Dy3Fe2Si3 in Cmcm, (001) surface, ending in Dy over Fe; r2SCAN; work function: 2.9 eV
Mg4HgS5 in R3m, Hg and Mg on each other's sites, charge: 0; r2SCAN; formation energy of a close antisite pair: -0.11 eV
LaTa3O9 (lanthanum tantalum oxide) in #62, F-for-O substitution (FO), 4c site (0.44, 0.25, 0.52), most favorable growth conditions for this defect; r2SCAN with HSE06 band edges (remark: further charges may be stable); energy of formation for net charge +1 with the electron chemical potential at the VBM: -3.08 eV
LiTbSe2 (lithium terbium selenide) in #166, Tb on the Li site (TbLi); HSE06 (remark: further charges may be stable; 4f levels left out); E(+2/+1) - E_VBM: 2.24 eV; E_CBM - E(+2/+1): 0.06 eV; E(+1/0) - E_VBM: 2.29 eV; donor ionization energy (+1/0): 0.02 eV
Sc(NH3)Br3(011) slab in #2, top layer 2 H, then Br, from the bulk band edges; HSE06; EA: 2.9 eV
Bi2O2(SO4) in #15, missing O atom (VO), at (0.25, 0.47, 0.62), Wyckoff 8f, defect E_form minimized over allowed chemical potentials; r2SCAN with HSE06 band edges (remark: further charges may be stable); energy of formation for net charge +2 with the electron chemical potential at the VBM: -2.84 eV; energy of formation for net charge +1 with the electron chemical potential at the VBM: -0.26 eV; energy of formation for net charge 0 with the electron chemical potential at the VBM: 2.09 eV
intermetallic TaW7(100) slab in #229, top layer 4 W, then TaW3; r2SCAN; work function: 4.2 eV
RbBe2P3O10 in #15, Be self-interstitial (Be_i), Δμ at the growth limit of lowest defect ΔHf; r2SCAN with HSE06 band edges; energy of formation for net charge +2 with the electron chemical potential at the VBM: -3.71 eV; energy of formation for net charge 0 with the electron chemical potential at the VBM: 3.78 eV; energy of formation for net charge -1 with the electron chemical potential at the VBM: 10.17 eV; energy of formation for net charge -3 with the electron chemical potential at the VBM: 21.68 eV; energy of formation for net charge -4 with the electron chemical potential at the VBM: 29.45 eV
h-indium manganite(21-30) slab in #185, top layer a half layer of O, then 0.5 Mn (out of MnInO), a half layer of O, Mn0.5InO2 (out of MnInO3) and MnInO3 and, on the other side, top layer Mn0.5O (out of MnInO3), then a half layer of O, Mn0.5InO (out of MnInO), a half layer of O and MnInO3; r2SCAN+U; avg. surface energy γs: 1.05 J/m^2; occupied surface-state energy relative to the VBM: 0.20 eV; mean surface stress (fxx + fyy)/2 (tension positive): 0.9 N/m
monoclinic scandium oxide fluoride(001) slab in #14, top layer O, then F, from the bulk band edges; r2SCAN; ionization energy: 8.1 eV
B33 TiNi in Cmcm, dilute Al solute; r2SCAN (remark: it replaces Ti); solution energy at the solubility limit: 0.70 eV; ΔV: -2.1 Å³ per solute atom
ZnAl2O4 spinel in Fd-3m, (100) surface, ending in half a plane of Zn over 2 O; r2SCAN; occupied surface-state energy relative to the VBM: 0.44 eV; onset of empty surface states below the bulk CB edge: 0.71 eV; mean of the two principal surface stresses (tension positive): 1.0 N/m
intermetallic Ba6PdCu(0001) slab in #163, top layer a half layer of Cu, then 3 Ba; r2SCAN; work function: 2.6 eV
diamond-cubic Ge in Fd-3m, Sn on Ge's site next to interstitial H; r2SCAN; metastable E(+1/0) - E_VBM: 0.37 eV; metastable acceptor ionization energy (0/−1): 0.11 eV
elemental silicon-I, substitutional Ga atom (GaSi), Δμ at the growth limit of lowest defect ΔHf; r2SCAN with HSE06 band edges; energy of formation for net charge 0 with the electron chemical potential at the VBM: 1.00 eV; energy of formation for net charge -1 with the electron chemical potential at the VBM: 1.15 eV
hexagonal dilithium peroxide, F-for-O substitution (FO), chemical potential limit: equilibrium with host decomposition phases; r2SCAN with HSE06 band edges (remark: further charges may be stable); defect formation energy at mid-gap: 0.54 eV